Computed values

Task: estimate the r2SCAN+rVV10 with HSE06 band edges result for Fd3̄m Si(110) with a Cmce KO(110) overlayer.
Answer: band offset VBM(KO) − VBM(Si) -2.10 eV and band offset CBM(KO) − CBM(Si) 1.02 eV

Q: What does r2SCAN+rVV10 with HSE06 band edges give for Pnma SrHfO₃(001) with a Fd3̄m ZnGa₂O₄(110) overlayer, coincidence cell 2?
A: The band offset VBM(ZnGa₂O₄) − VBM(SrHfO₃) is 0.0205 eV and the band offset CBM(ZnGa₂O₄) − CBM(SrHfO₃) is -1.30 eV.

Q: What does r2SCAN+rVV10 with HSE06 band edges give for P4mm BaTiO₃(100) with a Pbam Bi₂Al₄O₉(001) overlayer, coincidence cell 2?
A: The band offset VBM(Bi₂Al₄O₉) − VBM(BaTiO₃) is 0.189 eV and the band offset CBM(Bi₂Al₄O₉) − CBM(BaTiO₃) is 0.764 eV.

Task: estimate the r2SCAN+rVV10 with HSE06 band edges result for F4̄3m CdS(111)B with a R3m InSe(0001) overlayer, coincidence cell 2.
Answer: band offset VBM(InSe) − VBM(CdS) -0.0144 eV and band offset CBM(InSe) − CBM(CdS) -1.00 eV

Task: estimate the r2SCAN+rVV10 with HSE06 band edges result for I41/a HfGeO4(112) on P-4m2 InGaSb2(100) [zincblende (110)].
Answer: band offset VBM(HfGeO₄) − VBM(InGaSb₂) -3.38 eV and band offset CBM(HfGeO₄) − CBM(InGaSb₂) 2.75 eV

Q: What does r2SCAN+rVV10 with HSE06 band edges give for Fd3̄m Si(110) with a R3̄c Cr₂O₃(011̄2) overlayer, coincidence cell 2?
A: The band offset VBM(Cr₂O₃) − VBM(Si) is -2.44 eV and the band offset CBM(Cr₂O₃) − CBM(Si) is 0.987 eV.

Q: What does r2SCAN+rVV10 with HSE06 band edges give for Fd3̄m Ge(110) with an I4₁/amd NbBO₄(100) overlayer?
A: The band offset VBM(NbBO₄) − VBM(Ge) is -3.79 eV and the band offset CBM(NbBO₄) − CBM(Ge) is -0.159 eV.

Q: What does r2SCAN+rVV10 with HSE06 band edges give for R-3m NaTmS2(10-14) on Cc Ga2Se3(010) (remark: 4f levels left out)?
A: The band offset VBM(NaTmS₂) − VBM(Ga₂Se₃) is -1.12 eV and the band offset CBM(NaTmS₂) − CBM(Ga₂Se₃) is -0.0122 eV.

Q: What does r2SCAN+rVV10 with HSE06 band edges give for Fd3̄m Si(111) with a P2₁/c La₂SiO₅(101̄) overlayer, coincidence cell 2?
A: The band offset VBM(La₂SiO₅) − VBM(Si) is -3.34 eV and the band offset CBM(La₂SiO₅) − CBM(Si) is 1.78 eV.

Q: What does r2SCAN+rVV10 with HSE06 band edges give for P21/m HfS3(001) on P4/mbm RbAlF4(100)?
A: The band offset VBM(HfS₃) − VBM(RbAlF₄) is 3.11 eV and the band offset CBM(HfS₃) − CBM(RbAlF₄) is -4.61 eV.

Task: estimate the r2SCAN+rVV10 with HSE06 band edges result for I4/mmm Ba2PbO4(001) on Pm-3m BaZrO3(100), fit 2.
Answer: band offset VBM(Ba₂PbO₄) − VBM(BaZrO₃) -0.340 eV and band offset CBM(Ba₂PbO₄) − CBM(BaZrO₃) -2.61 eV

Task: estimate the r2SCAN+rVV10 with HSE06 band edges result for I4̄ ZnAl₂Se₄(100) with a Cmce Bi₂TeO₆(010) overlayer.
Answer: band offset VBM(Bi₂TeO₆) − VBM(ZnAl₂Se₄) -0.949 eV and band offset CBM(Bi₂TeO₆) − CBM(ZnAl₂Se₄) -1.21 eV

Q: What does r2SCAN+rVV10 with HSE06 band edges give for Pmn2₁ Cu₂MgSiSe₄(010) with a F4̄3m AlP(111)A overlayer?
A: The band offset VBM(AlP) − VBM(Cu₂MgSiSe₄) is 0.386 eV and the band offset CBM(AlP) − CBM(Cu₂MgSiSe₄) is 0.534 eV.

Q: What does r2SCAN+rVV10 with HSE06 band edges give for P6₃/mmc WSe₂(0001) with a Pm3̄m RbGeI₃(110) overlayer?
A: The band offset VBM(RbGeI₃) − VBM(WSe₂) is 0.190 eV and the band offset CBM(RbGeI₃) − CBM(WSe₂) is -0.868 eV.

Task: estimate the r2SCAN+rVV10 with HSE06 band edges result for Ia-3 Dy2O3(110) on R32 Ga7Te10(01-12) (remark: 4f levels left out).
Answer: band offset VBM(Dy₂O₃) − VBM(Ga₇Te₁₀) -2.49 eV and band offset CBM(Dy₂O₃) − CBM(Ga₇Te₁₀) 1.52 eV

Task: estimate the r2SCAN+rVV10 with HSE06 band edges result for P3̄m1 SrMg₂As₂(0001) with a P3̄m1 AgScSe₂(101̄0) overlayer.
Answer: band offset VBM(AgScSe₂) − VBM(SrMg₂As₂) -0.0848 eV and band offset CBM(AgScSe₂) − CBM(SrMg₂As₂) -0.592 eV